Simulation summary

| Compound | Case | Method | Remark | Result |
|---|---|---|---|---|
| Hf-alloyed SrTiO3 perovskite with 1 Hf on the Ti sublattice per 4 formula units | (001)-oriented film clamped to a SrMoO3 substrate lattice, P1 phase, pseudocubic axes with a ≤ b, monodomain at 0 K and fixed strain | DFT-LDA | the same calculation in r2SCAN+rVV10 missed its lab check; for one orientation of the dopants; the cell is polar, so this may be a frozen ferroelectric's response; omits the quantum motion that keeps real SrTiO3 non-polar | mean static permittivity 84.1; static permittivity normal to the film 63.1; static permittivity along a 85.6; static permittivity along b 104; static permittivity along c 63.1 |
| Ca-doped, O-deficient tetragonal ZrO2 (P42/nmc) with Ca on 3.12% of cation sites and compensating vacancies on 1.56% of O sites | no applied stress, one SQS realization with cell contents Zr31CaO63 | hybrid DFT (HSE06) | the same calculation in r2SCAN+rVV10 missed its lab check | mean static permittivity (at fixed strain) 49.9; lowest principal static permittivity (at fixed strain) 20.0; middle principal static permittivity (at fixed strain) 61.6; highest principal static permittivity (at fixed strain) 68.1 |